Task: estimate the HSE06 on r2SCAN geometries result for an O atom (bonded to 1 In and 3 Zn at 1.92 to 2.15 Å) in reduced-density amorphous InGaZnO4 (ρ = 5.53 g cm⁻³) (non-defective cell, melt-quench realization 7) (remark: such values missed their lab check; a learned potential made the glass).
Answer: quadrupole coupling C_Q of ¹⁷O -2.05 MHz